DFT results

Crystal	Symmetry	Case	Theory	Remark	Surface energy [J/m^2]
MnFeAl	No. 194	(21-30) facet	r²SCAN	perhaps lowered by a distortion	2.0
MnGaGe	P4/nmm	(111) surface	r²SCAN	-	0.9
NaPb2S3	Immm	(105) surface	r²SCAN	-	0.3
Rb2LiRuH6	No. 164	(11-20) facet	r²SCAN	-	0.2